formula	symmetry	method	result
CsRbPb2As2	No. 156	HSE	calculated Eg^dir 0.87 eV; calculated band-gap energy (incl. SOC) 0.44 eV; calculated SOC-corrected minimum direct gap 0.51 eV
MgGa2Cl8	C2/c	r2SCAN+rVV10	calculated Eg^dir 4.69 eV
CsNaTiSe3	No. 63	HSE	calculated Eg^dir 1.94 eV; calculated band-gap energy (incl. SOC) 1.84 eV
SrNb2O3(PO4)2	No. 166	HSE	calculated Eg^dir 3.38 eV; calculated band-gap energy (incl. SOC) 3.36 eV